Calculated properties

At the PBEsol level, Ru2CuPtO8 (Immm) shows a lowest Γ-point phonon frequency excluding acoustic modes (imaginary reported as negative) of 63.89 cm⁻¹.

According to AM05, NaLi2BiBr6 (R-3) (+2.25% biaxial strain in the (0001) plane) has a direction-averaged optical dielectric constant of 3.686, a zero-frequency electronic refractive index (directional average) of 1.920 and a double refraction (ne − no) of -0.189.

According to PBEsol, NiPt₂Au₉ (C2/m, #12) has an average volume per atom of 16.1 Å^3/atom.

At the HSE06 level, YbNi₂Si₂ (I4/mmm, #139) (+1.5% biaxial strain in the (100) plane) shows a DOS within ~0.2 eV of EF of 0.483 states/eV per atom, an E(ε) − E(0) of 3.947 meV atom⁻¹ and an average in-plane stress (tensile positive) of 3.008 GPa.

At the MACE-MPA-0+D3(BJ) (machine-learned potential) level, Ca₂ScBiO₆ (R-3, #148) shows a second-order elastic constant C44 of 69.06 GPa, a VRH Poisson's ratio of 0.293, a polycrystalline longitudinal sound velocity of 6.440 km/s, a S-wave velocity of the polycrystalline material of 3.485 km/s and a ΘD (elastic) of 487.2 K.

At the optPBE-vdW level, CuAg (P-3m1, #164) (remark: doubtful) shows a Fermi velocity averaged over the Fermi surface of 11.72 10⁵ m/s.

At the TASK level, ZrPtSe₂Te₂ (P3m1, #156) (-0.75% uniaxial strain along [11-20]) shows a DOS within ~0.2 eV of EF of 0.108 states/eV per atom.

According to HSE06+D3(BJ), Ga₄Se₃S (P6₃mc, #186) (+2.4% biaxial strain in the (0001) plane) has a lowest Γ-point phonon frequency excluding acoustic modes (imaginary reported as negative) of 15.36 cm⁻¹.

At the SG4 level, Sc3Sb2Te (P-3m1) shows a DOS within ~0.2 eV of EF of 0.370 states/eV per atom.

At the vdW-DF-cx level, BaAuZn₂ (R-3m, #166) shows a DOS within ~0.2 eV of EF of 0.701 states/eV per atom and a Fermi velocity averaged over the Fermi surface of 5.126 10⁵ m/s.

According to HSE06, TiGeSi (P4/mmm, #123) has a computed electronic band gap of 0.00 eV.

At the SCAN+rVV10 level, Sr3Ga2Se6 (I4/mmm) shows a DOS within ~0.4 eV of EF of 0.201 states/eV per atom.

At the LDA level, SrMgNBr (R-3m, #166) shows an average volume per atom of 18.7 Å^3/atom.

At the PBEsol level, Pb₄SnTe₅ (R-3m, #166) (-3% biaxial strain in the (0001) plane, other dimensions held) shows a lowest Γ-point phonon frequency excluding acoustic modes (imaginary reported as negative) of 36.99 cm⁻¹.

At the r2SCAN level, TaCu (Pnma) shows a D_calc of 13.62 g/cm³, a mean nearest-neighbour distance of 2.596 Å, a lattice constant a of 5.371 Å, a cell length b of 4.209 Å, a c of 5.273 Å and an average distance from the Cu site to its 12 nearest neighbors of 2.765 Å.

According to vdW-DF-cx, MgZn3O4 (Cmmm) (-1.6% uniaxial strain along [100]) has an E(ε) − E(0) of 1.453 meV atom⁻¹ and a longitudinal stress in uniaxial tension (+) or compression (−) of -3.420 GPa.

According to vdW-DF2, KBeSb (P-6m2, #187) has a formation energy from the elements of -0.31 eV atom⁻¹.

At the r²SCAN+SOC level, Heusler LuPd₂Sn (+1.5% shear strain between [001] and [110]) shows a DOS within ~0.2 eV of EF of 0.410 states/eV per atom, a Fermi velocity averaged over the Fermi surface of 6.016 10⁵ m/s, an E(ε) − E(0) of 0.497 meV atom⁻¹ and a shearing stress (τ) of 0.601 GPa.

According to PBEsol, BeCd₃HgTe₅ (P1, #1) has a formation energy from the elements of -0.32 eV atom⁻¹.

At the PET-OMAD-S (machine-learned potential) level, YInSi₂O₇ (C2, #5) shows an average volume per atom of 12.5 Å^3/atom.

According to PBEsol, AuCuSc₂Te₄ (I-42m, #121) has a formation energy from the elements of -0.54 eV atom⁻¹.

According to PET-OMAD-S (machine-learned potential), magnesium orthogermanate (Fd-3m, #227) (+3.6% uniaxial strain along [001]) has a mean phonon thermal conductivity κph at a temperature of 300 K of 23.86 W m-1 K-1, a κL perpendicular to c at 300 K of 25.14 W m-1 K-1, a c-axis lattice thermal conductivity at 300 K of 21.32 W m-1 K-1 and an average κL at 300 K (isotopically pure) of 24.69 W m-1 K-1.

According to HLE16, CdZnS₂ (P3m1, #156) (+2% biaxial strain in the (0001) plane) has a computed electronic band gap of 2.88 eV.

At the LDA level, Al₃AsSb₂ (P3m1, #156) (-2.4% biaxial strain in the (0001) plane) shows an average volume per atom of 25.4 Å^3/atom.